Pb₂ZrTiO₆ (P4mm, tetragonal), neutral O vacancy (next to 1 Zr), supercell size: 30 atoms, reference: pure elements by GGA-PBE → E_f 4.84 eV
SbI3ClF7 (P1) by PBE+D3(BJ) → formation energy referenced to the P1̄ phases of SbI₃Cl₈ and SbI₃F₈ 15.01 meV atom⁻¹
Mo₄W₂C₃Si₃ (P321, trigonal) by GGA-PBE (remark: doubtful: it includes the strain energy of another functional's geometry) → formation energy referenced to the P6̄m2 phases of Mo₂CSi and W₂CSi -3.849 meV atom⁻¹
WSTe (R3m, rhombohedral) by PET-MAD-S 1.6+D3(BJ) (machine-learned potential) → cell volume per atom 21.3 Å^3/atom
In₄SbAsP₂ (P4̄2m, tetragonal) by HSE (remark: doubtful: it includes the strain energy of another functional's geometry) → formation energy referenced to the P4̄3m phases of In₄AsP₃ and In₄Sb₃As 31.27 meV atom⁻¹
AuAgAl (R3m, rhombohedral), (112̄0) facet, film thickness 5.9 Å by GGA-PBE → average DOS within approximately ±0.2 eV of the Fermi level 0.305 states/eV per atom
ZnTe (F-43m), (110) surface, 10.7 Å film by SCAN → E_vac − E_CBM 3.29 eV; vs observed: ZnTe (cubic, F-43m): electron affinity = 3.5 eV
PtPdSi (I4̄m2, tetragonal), neutral Pt vacancy, 24-atom simulation cell by r²SCAN → mean outward relaxation of the nearest neighbours around the defect 0.022 Å, largest host-atom relaxation distance 0.073 Å
Ni₂GeSi (Pmn2₁, orthorhombic), (1 0 0) facet, film thickness 6.8 Å by PET-OMat-S (machine-learned potential) → surface energy 1.52 J m-2
LaRu₂P₂ (I4/mmm, tetragonal) by PET-MAD-S 1.6 (machine-learned potential) → cell volume per atom 18.1 Å^3/atom
K₂PdCl₄ (P4/mmm, tetragonal), neutral Pd vacancy, biaxially strained by +0.75% in the (001) plane, supercell of 28 atoms, pure-element chemical potentials by PET-OMat-S (machine-learned potential) → E_f 3.21 eV
3R-CaSi₂ (R3̄m, rhombohedral), (101̄1) facet, film thickness 6.5 Å by GGA-PBEsol → surface energy 0.99 J m-2
FeSi-type CoSi, neutral interstitial B, in the cobalt-rich limit, using a cell of 32 atoms by GGA-PBEsol → E_f 3.20 eV
Li₄Zn₄AsP₃ (P4̄3m, cubic) by GGA-PBE → ρ 3.887 g/cm^3, mean nearest-neighbour (NN) spacing 2.504 Å, lattice parameter along the a axis 5.802 Å, average bond length from As to its 8 closest atoms 2.543 Å, average bond length from P to its 8 closest atoms 2.502 Å
Ga₅AlP₄As₂ (P3m1, trigonal), neutral Ga vacancy (site 2 of 5), 36-atom simulation cell by r²SCAN (remark: doubtful) → total spin moment m_s of the cell 0.995 μB
CsMn2P2 (I4/mmm), Se substituting for P, 1 in 10 by GGA-PBE → ΔE_sub 0.08 eV
Ba (Im-3m), Cs substituting for Ba, 1 in 32 by GGA-PBEsol → ΔE_sub 0.61 eV
tetragonal PbTiO₃ (P4mm, tetragonal), In atom occupying a Ti lattice site, substituted fraction x = 1/6 by GGA-PBE → calculated widest band gap in the vicinity of the Fermi level 2.080 eV, calculated highest occupied to lowest unoccupied eigenvalue gap 0.000 eV
WMn (Cmm2, orthorhombic), (0 1 0) facet, film thickness 4.2 Å by GGA-PBEsol → mean nearest-neighbour (NN) spacing 2.458 Å, vertical distance between the film's topmost and bottommost nuclei 2.267 Å, separation of the closest pair of atoms 2.348 Å
portlandite (CaH₂O₂), sheet, 4L by r2SCAN+D3(BJ) → IP 5.13 eV
rutile GeO2 (P42/mnm), (100) surface, 8.8 Å film by HSE06@PBE → calculated bandgap energy 4.15 eV; vs observed: bulk GeO2 (rutile, P42/mnm): band gap = 4.6 eV
LuAlO₃ (I4/mcm, tetragonal) by GGA-PBE → enthalpy of formation -3.19 eV atom⁻¹
BaSr2Ti3O9 (Cmmm), neutral O vacancy (site 2 of 4), 30-atom cell by PBE+U (remark: doubtful) → total spin moment m_s of the cell 1.989 μB
HfSSe (C2/m, monoclinic), sheet, 3L by LDA → energy of cleavage 0.21 J m-2